crystal  space group  theory  calculated excess of the least direct gap over the band gap by G0W0, before the exciton [eV]
pyrite-type MgSe2  Pa-3  G0W0@r2SCAN  0.19
tetragonal Sr<sub>2</sub>GaTaO<sub>6</sub>  No. 87  G0W0@r2SCAN  0.00
CuAu-I ordered In<sub>0.5</sub>Ga<sub>0.5</sub>As  No. 115  G0W0@r2SCAN  0.00
triclinic Sb<sub>2</sub>O(SO<sub>4</sub>)(TeO<sub>3</sub>)  No. 2  G0W0@r2SCAN  0.22
monoclinic SrMo<sub>5</sub>O<sub>8</sub>  No. 14  G0W0@r2SCAN  0.00
InAl2N3  P63mc  G0W0@r2SCAN  0.00
monoclinic SiPN<sub>3</sub>  No. 4  G0W0@r2SCAN  0.11
Hg2ZnTe3  Cc  G0W0@r2SCAN  0.00
monoclinic Li<sub>2</sub>SO<sub>4</sub>  No. 14  G0W0@r2SCAN  0.00
Sr3Ga3N5  P-1  G0W0@r2SCAN  0.00
orthorhombic BaCaSn  No. 62  G0W0@r2SCAN  0.06
monoclinic LiBS<sub>3</sub>  No. 14  G0W0@r2SCAN  0.22
trigonal Na<sub>2</sub>SrO<sub>2</sub>  No. 164  G0W0@r2SCAN  0.00
LiNbO3-type ZnSnO<sub>3</sub>  -  G0W0@r2SCAN  0.00